First-principles data

Within r²SCAN on r²SCAN+rVV10 geometries, an F atom (bonded to 3 Rh of the surface) of adsorbed atomic F on clean Rh(111) surface (surface concentration Γ = 1.01 nm⁻²) is found to have a F Bader charge (ground state) of -0.63 e, a QTAIM charge of F in the presence of the core hole, including the hole's charge of -0.05 e and an adsorbate Bader electron gain in the core-hole state (overstates charge transfer) of 0.42.

Within rev-vdW-DF2//r²SCAN+rVV10, the reaction C2H5O* → C2H4O + H* at a full inhibitor layer of ethanol (bound by EtOH → C2H5O* + ½ H2; 5.7 per nm²) on clean Ru(0001) surface (supercell area of 1.57 nm²) (remark: r2SCAN+rVV10 missed its lab check on layers' densities and losses) is found to have an activation energy (E_act) of 0.59 eV, a ΔE_rxn to the adsorbed products of -0.02 eV, an overall reaction energy to the desorbed, non-interacting products of 1.13 eV and a byproduct desorption energy, E_des of 1.16 eV.

Within CCSD(T)//ωB97X-D3(BJ), the gas-phase ion-pair formation e⁻ + AlMe(NHtBu) → AlMe⁺ + NHtBu⁻ + e⁻ (remark: not checked against measurements) is found to have a thermodynamic threshold energy at 0 K of 9.74 eV.

Within PBE0-D3(BJ)//ωB97X-D3(BJ), the gas-phase ion-pair formation e⁻ + SiF3(OiPr) → SiF3⁻ + OiPr⁺ (rearranged) + e⁻ (remark: not checked against measurements) is found to have a thermodynamic threshold energy at 0 K of 8.55 eV.

An O atom (bonded to 3 In at 2.07 to 2.12 Å) in low-density amorphous InGaZnO4 (5.24 g/cm³) (defect-free, melt-quenched sample 1) was studied in DFT (r2SCAN) (remark: such values missed their lab check; a learned potential made the glass), where its electric quadrupole coupling constant C_Q of the O-17 nucleus equals 4.71 MHz and its quadrupolar asymmetry equals 0.55.

Within rev-vdW-DF2, the band of the antisymmetric Mo-O stretch of O bonded to Mo (one mode per cell) at the reacting site after the step Si-H* + MoO2Cl2 → Si-MoO2Cl* + HCl on Si(111), with one H on each top Si atom (1.2 nm² cell) (remark: not checked against measurements; the product may have lower forms) is found to have an IIR per cell (E ⊥ surface) of 0.0 km/mol.

gas-phase negative ion formation via e⁻ + SnCl3I → SnCl3⁻ + I was studied in PBE0-D3(BJ)//ωB97X-D3(BJ) (remark: not checked against measurements), where its thermodynamic threshold energy at 0 K equals -1.58 eV.

Within r²SCAN-D4//ωB97X-D3(BJ), the gas-phase dissociative ionization e⁻ + Ru(allyl)Cl(CO) → Ru(allyl)(CO)⁺ + Cl + 2 e⁻ (remark: not checked against measurements) is found to have a thermodynamic threshold energy at 0 K of 11.18 eV.

Within RPBE, Ti on Ni's site at the 1/2⟨110⟩ edge dislocation in Ni (space group Fm-3m) (Burgers vector 1/2⟨110⟩, line along ⟨112⟩, glide plane (111), one defect per 8.7 Å of line) is found to have a dNN(Ti) in the bulk of 2.54 Å, a Löwdin charge of Ti in the bulk of 0.14 e and a Hirshfeld moment on the Ti atom in the bulk crystal of 0.29 μB.

Within rev-vdW-DF2, SiClOCH3 adsorbed on the Si-terminated NbSi2(10-12) surface is found to have a length of the Si–Cl bond in the adsorbed state of 2.08 Å.

The reaction O-Zr(C5H5)(NMe2)2* + NH3 → O-Zr(C5H5)(NH2)(NMe2)* + HNMe2 (co-reactant's ligand exchange; following O-H* + ZrCp(NMe2)3 → O-Zr(C5H5)(NMe2)2* + HNMe2; the grafted Zr is bonded to one O of the surface) on low-cristobalite SiO2(101) with 4.9 single silanol groups per square nanometre (surface supercell of 1.63 nm²) was studied in HSE06-D3(BJ)//r²SCAN+rVV10 (remark: r2SCAN+rVV10 missed its lab check on barriers; a barrierless path may exist; a higher saddle may lie on the way; a lower path may exist; other bonds change too), where its ΔE‡ (from an intermediate) equals 1.38 eV, its transition-state energy relative to the separated reactants equals -0.01 eV, its ΔE‡_rev (referenced to an intermediate) equals 0.27 eV and its overall barrier height, largest energy difference between any state and a later, higher one, counting desorption equals 1.57 eV.

Within ωB97M-V//r²SCAN+rVV10, the reaction O-H* + O-Co(C5H5)* → (O)2Co* + CpH (later ligand exchange; following O-H* + CoCp2 → O-Co(C5H5)* + CpH; the grafted Co is bonded to one O and two OH of the surface) on hydroxylated α-Al2O3(0001) surface (15.3 bridging OH nm⁻²) (surface supercell of 1.37 nm²) (remark: r2SCAN+rVV10 missed its lab check on barriers; a spin crossing wasn't calculated; the reference surface isn't in its lowest form; the surface rearranged as it relaxed) is found to have an activation energy relative to the initial point of the path of 1.83 eV, an energy barrier of the reverse surface reaction, from adsorbed products of 0.47 eV and an overall barrier height, largest energy difference between any state and a later, higher one, counting desorption of 2.66 eV.

As substituting for Si at the coincidence interface of C54 TiSi2(001) with Si-terminated 3C-SiC(111) (substituting on the most compressed Si site, one solute atom per 0.59 nm², matched at 3:7 surface cells, rotated by 10.7°, SiC strained by 1.6% and 1%, with a the shortest axis and c the longest) was studied in DFT (r2SCAN) (remark: not checked against measurements; an idealized interface, with no sites tried inside the SiC), where its E_seg vs. substitutional solute in bulk TiSi2 (E_seg < 0: segregation favored) equals 0.25 eV.

Within CCSD(T)//PBE0-D3(BJ), the gas-phase reaction Al(OMe)3 + H2S → Al(OMe)2(SH) + MeOH (remark: not checked against measurements; the saddle lies below the separated products; the reactants first form a complex; the barrier from the reactants' complex may be much higher) is found to have a one-step activation enthalpy at 298 K relative to the separated reactants of -15.0 kJ/mol.

The adsorbed product of the step O-H* + MoO2Cl2 → O-MoO2Cl* + HCl on hydroxylated rutile SnO2(110), with 4.7 terminal OH and 4.7 bridging OH per nm² (coverage 0.78 per nm²) was studied in r²SCAN on r²SCAN+rVV10 geometries (remark: the product may have lower forms), where its adsorbate-induced VL shift vs. the surface before adsorption equals 0.66 eV.

Within PBEsol ΔSCF on r²SCAN+rVV10 geometries, a surface Hf atom (bonded to 6 O, and to O of the adsorbate; 3.2 Å below the adsorbate-free surface's top heavy atom) beside intact adsorbed EtCOOH on amorphous HfO2 with 6.7 OH per nm² (coverage 0.84 per nm²) (remark: its lab check passed, but had no case like this; one small patch, and a learned potential made the glass; less sure for a transition metal in a compound) is found to have a ΔBE(Hf 4f7/2) vs. the substrate peak of 0.36 eV.

Within rev-vdW-DF2, the reaction cyclo[CCHCHCHCH]* → CHCHCHCHC* on Al/Ir-terminated IrAl(110) (remark: not checked against measurements) is found to have a ΔrE for separately adsorbed species of 0.24 eV.

Within HSE06 on r²SCAN geometries (VASP), interstitial Au at the (111) extrinsic stacking fault in cubic Ge (space group Fd-3m, No. 227) (defect charge +1, most favorable bulk site taken as zero) (remark: not checked against measurements; the reference site may not be converged) is found to have a site energy at 1.7 Å from the fault center with 6 Ge neighbors of -0.113 eV.

the rutile phase of TiO2 ((111) film clamped to the lattice of RuO2, space group C2/m, the ideal rutile cell's axes a ≤ b, single domain at 0 K and fixed strain) was studied in r²SCAN+rVV10 with PBEsol's Born charges and ε∞ (remark: this method missed its lab check; undoped rutile TiO2 comes out much too soft), where its minimum principal static relative permittivity equals 81.6, its middle eigenvalue of ε_static equals 171 and its static relative permittivity εr (maximum principal value) equals 378.

Within DFT (r2SCAN), an O atom (neighbours Zn at 2.00 Å (which has 5 O), Zn at 2.00 Å (4 O), Zn at 2.07 Å (4 O), In at 2.12 Å (3 O); 4.07 Å from the defect) at an O vacancy holding one H (charge 0; as H on metal; the missing O was bonded to 2 In and 2 Zn; nearest metals Zn at 1.9 Å, Zn at 2.1 Å, In at 2.1 Å, In at 2.3 Å and In at 3.7 Å) in amorphous InGaZnO_x (In/Ga/Zn molar ratio 5/1/6) (remark: not checked against measurements; a learned potential made the glass; this form is never the stable one in HSE06) is found to have a one-third of the trace of the ¹⁷O hyperfine tensor of -18.5 MHz, a ¹⁷O hyperfine coupling Axx (smallest-magnitude principal value) of -5.1 MHz, a principal value of A(¹⁷O) with the second-largest magnitude of -5.2 MHz and a largest-magnitude ¹⁷O A-tensor principal component of -45.1 MHz.

An O atom (bonded to 2 In, 1 Ga and 1 Zn; 2.84 Å from the defect) at interstitial H (charge -1; as H on metal; nearest metals In at 1.8 Å, Ga at 1.9 Å, In at 2.8 Å, In at 3.0 Å and In at 3.2 Å) in amorphous InGaZnO_x (In/Ga/Zn molar ratio 3/1/1) was studied in HSE06 on r²SCAN geometries (remark: such values missed their lab check; a learned potential made the glass; usually not the lowest form at this charge), where its electric quadrupole coupling constant C_Q of the O-17 nucleus equals -2.48 MHz.

Within HSE06 on r²SCAN geometries, a Zn atom (bonded to 4 O; 2.93 Å from the defect) at an O vacancy (charge +2; the missing O was bonded to 3 In; nearest metals In at 2.1 Å, In at 2.3 Å, In at 2.9 Å, Zn at 2.9 Å and Zn at 3.1 Å) in amorphous indium-zinc oxide (1:5 In:Zn) (remark: such values missed their lab check; a learned potential made the glass; includes a lasting rearrangement of the glass) is found to have an electric quadrupole interaction constant C_Q(⁶⁷Zn) of -22.4 MHz.

formation of the OH⁺ fragment ion via e⁻ + Re(OH) → Re + OH⁺ + 2e⁻ in the gas phase was studied in CCSD(T)//ωB97X-D3(BJ) (remark: not checked against measurements; includes a large, rough spin-orbit shift), where its thermodynamic threshold energy at 0 K equals 16.34 eV.

Within ωB97M-V//ωB97X-D3(BJ), the gas-phase dissociative electron attachment e⁻ + 2-C4F6 → CF3CC⁻ + CF3 (parent molecule: hexafluoro-2-butyne) (remark: not checked against measurements) is found to have a thermodynamic threshold energy at 0 K of 1.32 eV.